Compound  System  Functional  Remark  Surface-normal component of the infrared intensity per cell [km/mol]
α-cristobalite SiO2(101) with 4.9 single silanols per nm²  band of the bend of OH bonded to Hf and Si (one mode per cell) at the reacting site after the step O-HfI3* + H2O → O-HfI2(OH)* + HI (earlier: HfI4 binds at O-H and loses I as HI), 1.6 nm² cell  r²SCAN+rVV10  not checked against measurements; the product may have lower forms  98